Computed values

amorphous In-Ga-O with In:Ga = 1:5, Ga atom (neighbours O at 1.83, 1.84 and 1.87 Å; H at 1.62 Å; nearest metal Ga at 3.08 Å; 1.62 Å from the defect) at interstitial H (charge -1; as H on metal; nearest metals Ga at 1.6 Å, In at 2.0 Å, In at 3.3 Å, Ga at 3.4 Å and Ga at 3.5 Å)
functional: r2SCAN ΔSCF
remark: not checked against measurements; a learned potential made the glass; usually not the lowest form at this charge; without the cell's charged background, about 0.2 eV higher per unit of positive charge
core-level Ga 2p binding-energy shift (relative to its element's mean in the defect-free film): -0.19 eV